a-InGaZnO4 obtained at a quenching rate of 270 K ps⁻¹, O atom (bonded to 2 In and 2 Zn; to 1 In and 2 Zn without the defect; 1.82 Å from the defect) at an O vacancy holding two H (charge +2; as one H on metal and a hydroxyl; the missing O was bonded to 1 In, 1 Ga and 2 Zn; nearest metals Ga at 1.8 Å, Zn at 2.1 Å, In at 2.3 Å, Zn at 2.5 Å and Zn at 3.3 Å)
functional: LAK on r²SCAN geometries
remark: such values missed their lab check; a learned potential made the glass; the sign means little, as η is near 1
¹⁷O C_Q: -2.17 MHz